{"formula": "potassium neodymium titanium oxide KNdTi2O6", "sg": "Fm-3m, cubic", "case": "gap: G0W0", "xc": "the Bethe-Salpeter equation (on r²SCAN's bands)", "binding energy of the lowest singlet exciton by the Bethe-Salpeter equation [eV]": 0.280, "separation of the lowest singlet from the first that isn't dark [meV]": 0.000, "height of the lowest singlet exciton above the lowest triplet [meV]": 9.2}
{"formula": "W6O15N", "sg": "Pmma", "xc": "r2SCAN meta-GGA", "width of the clear window above the lowest plasmon [eV]": 1.07, "width of the hyperbolic range of photon energy [eV]": 0.53, "chroma C*": 32, "lightness L*": 56, "redness a*": 21, "yellowness b*": 24}
{"formula": "dysprosium protactinium nickel boride DyPaNi2B8", "sg": "I4/mmm, tetragonal", "xc": "r2SCAN meta-GGA", "volume [Å³/atom]": 10.0}
{"formula": "Al3BS6", "sg": "Pc, monoclinic", "xc": "HSE06 hybrid DFT", "computed least direct gap [eV]": 3.62}
{"formula": "WC-type OsB", "case": "spin-orbit: if heavy", "xc": "the Boltzmann equation for a metal (on r²SCAN's electron-phonon coupling, with PBEsol's spin-orbit correction)", "phonon-limited resistivity at 300 K in r2SCAN, with any correction for spin-orbit coupling [μΩ cm]": 7.98, "phonon-limited resistivity at 300 K along the best direction in r2SCAN, with any correction for spin-orbit coupling [μΩ cm]": 6.68, "ratio of the highest to the lowest resistivity by direction in r2SCAN, with any correction for spin-orbit coupling": 1.95, "mean free path of electrons at 300 K in r2SCAN, with any correction for spin-orbit coupling [nm]": 13.4, "Drude lifetime of the electrons at 300 K in r2SCAN, with any correction for spin-orbit coupling [fs]": 14.5, "resistivity at 300 K of a square wire 8 nm wide [μΩ cm]": 13.9}
{"formula": "MgBeSiO4", "sg": "Pnma, orthorhombic", "xc": "r2SCAN meta-GGA", "volume [Å³/atom]": 8.5}
{"formula": "AlGeS(0001) surface", "sg": "R-3m, rhombohedral", "xc": "r²SCAN+D4", "surface energy [J/m2]": 0.11}
{"formula": "nickel telluride Ni5Te4", "sg": "Pmm2, orthorhombic", "xc": "r2SCAN meta-GGA", "largest atomic moment [μB]": 0.51, "magnetisation [T]": 0.00, "size of the spin polarisation at Fermi level [%]": 0.00, "lead of parallel spins over the best other order [meV per magnetic atom]": -6}